Simulation summary

crystal, symmetry, functional, remark, energy relative to the R3m phase [meV atom⁻¹]
AlSe, C2/m, r2SCAN-L, doubtful: it includes the strain energy of another functional's geometry, 52.01
MgTe, Fm-3m, PBEsol+D3(BJ), -, -123.7
CdZnTe2, I-42d, MACE-MPA-0 (machine-learned potential), -, -14.77
aluminum telluride AlTe, Fm-3m, PBEsol+D3(BJ), doubtful: it includes the strain energy of another functional's geometry, 6.04